First-principles data

Ti3P-type Nb3Si (P42/n); optB88-vdW//rev-vdW-DF2 (remark: not checked against measurements); harmonic formation free energy at 200 °C: -0.358 eV per atom; harmonic formation free energy at 300 °C: -0.353 eV per atom; harmonic formation free energy at 400 °C: -0.348 eV per atom
an isolated pair of neutral In atoms, lowest electronic state found, classical scattering by the repulsive part of the potential, by centre-of-mass energy; scalar-relativistic MP2 (remark: not checked against measurements); elastic momentum-transfer cross section Qm at 100 eV: 5.43 Å²; elastic momentum-transfer cross section Qm at 300 eV: 3.57 Å²
a-InGaO (In:Ga = 1:2), O atom (neighbours Ga at 1.83 Å (which has 4 O), In at 2.09 Å (4 O), Ga at 2.11 Å (5 O); 2.02 Å from the defect) at an O vacancy (charge +1; the missing O was bonded to 1 In and 2 Ga; nearest metals In at 1.9 Å, Ga at 1.9 Å, Ga at 2.3 Å, Ga at 3.1 Å and Ga at 3.7 Å); LAK on r2SCAN geometries (remark: a learned potential made the glass; this form is never the stable one in HSE06); s-orbital spin population in the atom's PAW sphere: 0.007 electrons; p-orbital spin population in the atom's PAW sphere: 0.063 electrons
bond scission step HCN* → CH* + N* on the Mo/N-terminated (001) facet of β-Mo2N; optB88-vdW//rev-vdW-DF2 (remark: not checked against measurements); ΔE of reaction with adsorbates at infinite separation: -0.92 eV
Mg2Ga5 (I4/mmm, #139), r2SCAN lattice parameters and atomic positions; DFT-r2SCAN; a-axis ρ₀λ figure of merit in the constant-mean-free-path approximation: 16.6 ×10⁻¹⁶ Ω m²; ρ₀λ product along c (constant mean free path approximation): 29.9 ×10⁻¹⁶ Ω m²; ρλ product (constant mean free path, from the direction-averaged conductivity): 19.5 ×10⁻¹⁶ Ω m²
ZrSi2(021) slab with one Ru atom substituted at the Zr site 4.6 Å below its Si-terminated surface, axes c < a < b; rev-vdW-DF2 (remark: this method missed its lab check on pure metals); substitutional energy of Ru at the Zr site (μ_Ru and μ_Zr from the pure solids): 2.69 eV
substitutional Al at the Si site 4.2 Å below the Ru/Si-terminated CsCl-type RuSi(110) surface; rev-vdW-DF2; vertical offset of Al above the highest atoms of the clean substrate: -4.22 Å; shift of Al from its lattice site: 0.01 Å; shortest d(Al–Ru): 2.54 Å; shortest d(Al–Si): 2.90 Å; atoms-in-molecules (AIM) charge of aluminum: 2.03 e; maximum atomic displacement d_max in the host: 0.05 Å
bare Si(100), with buckled dimers (p(2×2)), surface Si atom (bonded to 3 Si, and to F of the adsorbate; 0.6 Å below the adsorbate-free surface's top heavy atom) beside intact adsorbed CH3F, coverage 0.85 per nm²; PBEsol ΔSCF on r2SCAN+rVV10 geometries; Si 2p3/2 XPS binding energy referred to the vacuum level of the surface before adsorption and calibrated to a single measured peak: 105.19 eV; EB(Si 2p3/2) − EB(substrate Si 2p3/2): 0.85 eV